DFT results

Cs2TiF4Cl2(010) in C2/m, monoclinic, 10.3 Å thick film by PBEsol => ionization energy 7.07 eV